First-principles data

crystal & system & functional & remark & result \\
\hline
Al(CH3CH(CH2)CH3)(dmap) adsorbed on Al/Ni-terminated NiAl(110) & dmap: 1-dimethylamino-2-propoxide & rev-vdW-DF2 & - & net Bader charge on the adsorbate 0.33 e; work function change on adsorption (one adsorbate per 1.64 nm²) -1.22 eV; highest harmonic wavenumber of the adsorbate 3069 cm-1 \\
CCHCCO adsorbed on Ru(10-15) & - & rev-vdW-DF2 & - & net Bader charge on the adsorbate -1.28 e; work function change on adsorption (one adsorbate per 1.35 nm²) 0.11 eV; highest harmonic wavenumber of the adsorbate 3011 cm-1 \\
SiH3-adsorbed hydroxylated α-Al2O3 (0001) surface, 15.3 bridging OH groups/nm² & coverage 0.73 per nm², intact & r²SCAN+rVV10 & - & net Bader charge on the adsorbate 0.00 e; vacuum level shift on adsorption 0.17 eV; magnitude of the adsorbate's Hirshfeld spin moment 0.92 μB \\
CNH adsorbed on Mo/Si-terminated tetragonal MoSi2(110) & - & rev-vdW-DF2 & - & net Bader charge on the adsorbate -1.71 e; work function change on adsorption (one adsorbate per 1.25 nm²) 0.09 eV; highest harmonic wavenumber of the adsorbate 3300 cm-1 \\
Br adatom on the Mo(110) surface with an initial Br areal density of 3.6 nm⁻² & 1.12 nm² cell & rev-vdW-DF2 & - & net Bader charge on the adsorbate -0.51 e; work function change on adsorption -0.01 eV; highest harmonic wavenumber of the adsorbate 160 cm-1 \\
tBuCOOH adsorbed on α-cristobalite SiO2(101) with 4.9 single silanols per nm² & coverage 0.61 per nm², intact & r²SCAN+rVV10 & - & net Bader charge on the adsorbate 0.02 e; vacuum level shift on adsorption -0.32 eV \\
pyridine adsorbed on bare Si(100), with buckled dimers (p(2×2)) & coverage 0.85 per nm², intact & r²SCAN+rVV10 & - & net Bader charge on the adsorbate -0.11 e; vacuum level shift on adsorption -1.36 eV \\
pyridine adsorbed on hydroxylated anatase TiO2(001), with 4.7 terminal OH per nm² & coverage 0.78 per nm², intact & r²SCAN+rVV10 & the real surface's reconstruction is left out & net Bader charge on the adsorbate 0.11 e; vacuum level shift on adsorption -0.87 eV \\
cyclo[CH(SiCl2)CHCHCHCH]* on Si-terminated RhSi(011) (MnP structure, b < a < c) & - & rev-vdW-DF2 & - & net Bader charge on the adsorbate -1.07 e; work function change on adsorption (one adsorbate per 1.58 nm²) -0.17 eV; highest harmonic wavenumber of the adsorbate 3097 cm-1 \\
Rh(C2H4)2Cp adsorbed on Rh(111) precovered with 5.1 O per nm² & 1.57 nm² cell & rev-vdW-DF2 & - & net Bader charge on the adsorbate 0.40 e; work function change on adsorption -1.37 eV; highest harmonic wavenumber of the adsorbate 3156 cm-1 \\
C2H5 adsorbed on C54-TiSi2(111) with Si termination & - & rev-vdW-DF2 & - & net Bader charge on the adsorbate -0.64 e; work function change on adsorption (one adsorbate per 1.36 nm²) -0.29 eV; highest harmonic wavenumber of the adsorbate 3006 cm-1 \\
Ti(NH) adsorbed on the N/Ti termination of TiN(100) & - & rev-vdW-DF2 & - & net Bader charge on the adsorbate 0.02 e; work function change on adsorption (one adsorbate per 1.07 nm²) 0.01 eV; highest harmonic wavenumber of the adsorbate 3428 cm-1 \\
CH2C(CH)NH2 adsorbate on the mixed molybdenum/nitrogen termination of beta-Mo2N(001) & - & rev-vdW-DF2 & the program warned about an electronic state & net Bader charge on the adsorbate -0.85 e; work function change on adsorption (one adsorbate per 1.08 nm²) -0.48 eV; highest harmonic wavenumber of the adsorbate 3435 cm-1 \\
cyclo[C(CHCH3)CCHCHCH] adsorbed on Si-terminated NiSi2(111) & - & rev-vdW-DF2 & - & net Bader charge on the adsorbate -1.59 e; work function change on adsorption (one adsorbate per 1.15 nm²) -0.59 eV; highest harmonic wavenumber of the adsorbate 3135 cm-1 \\
CH2CHCH_ads on iridium (111) & - & rev-vdW-DF2 & - & net Bader charge on the adsorbate -0.27 e; work function change on adsorption (one adsorbate per 1.03 nm²) -0.63 eV; highest harmonic wavenumber of the adsorbate 3018 cm-1 \\
SiH3SiH adsorbed on the Co/Si termination of CoSi(100) & - & rev-vdW-DF2 & - & net Bader charge on the adsorbate 0.15 e; work function change on adsorption (one adsorbate per 1.17 nm²) 0.13 eV; highest harmonic wavenumber of the adsorbate 2088 cm-1 \\
cyclo[CH(SiH2)CHCHCHCH] adsorbed on Ni/Si-terminated NiSi(010) (axes b < a < c) & - & rev-vdW-DF2 & - & net Bader charge on the adsorbate -1.11 e; work function change on adsorption (one adsorbate per 1.16 nm²) -0.67 eV; highest harmonic wavenumber of the adsorbate 3102 cm-1 \\
atomic I adsorbed on Si-terminated CoSi2(111) precovered with 6.3 I per nm² & 1.12 nm² cell & rev-vdW-DF2 & - & net Bader charge on the adsorbate -0.29 e; work function change on adsorption -0.10 eV; highest harmonic wavenumber of the adsorbate 118 cm-1 \\
MoF6 adsorbed on W(110), with half a layer of O in threefold hollows (2×1) & coverage 0.88 per nm², intact & r²SCAN+rVV10 & at best metastable, as a reacted form is lower in r2SCAN+rVV10 & net Bader charge on the adsorbate -0.93 e; work function change on adsorption 0.82 eV; magnitude of the adsorbate's Hirshfeld spin moment 1.16 μB \\
H2O adsorbate on a clean InAs(110) substrate & coverage 0.64 per nm², intact & r²SCAN+rVV10 & - & net Bader charge on the adsorbate -0.01 e; vacuum level shift on adsorption -0.05 eV \\
atomic Cl adsorbed on Ge(111), with one Cl on each top Ge atom & coverage 0.80 per nm² & r²SCAN+rVV10 & a self-trapped state could be lower; the gap nearly closes, so it's sensitive to the cell and method; a bond of the surface opens & net Bader charge on the adsorbate -0.50 e; vacuum level shift on adsorption 0.03 eV; magnitude of the adsorbate's Hirshfeld spin moment 0.00 μB \\
Ge(OMe)4 adsorbed on bare Cu(111) & coverage 1.14 per nm², intact & r²SCAN+rVV10 & at best metastable, as a reacted form is lower in r2SCAN+rVV10 & net Bader charge on the adsorbate -0.82 e; work function change on adsorption -0.65 eV \\
SiH4 adsorbed on the clean β-Si3N4(0001) surface & coverage 0.67 per nm², intact & r²SCAN+rVV10 & the surface is metastable, as it has a lower form; at best metastable, as a reacted form is lower in r2SCAN+rVV10 & net Bader charge on the adsorbate -0.01 e; vacuum level shift on adsorption -0.35 eV \\